We ran MACE-MPA-0 (machine-learned potential) on Ga$_{2}$GeTe$_{4}$ [C2/m] (remark: without LO-TO splitting) and found that its maximum zone-center phonon frequency (no LO-TO splitting) is 219 cm⁻¹.
When TiNbCo$_{2}$NiAl [C2/m] is calculated with SG4, the volume is 12.7 Å³ per atom.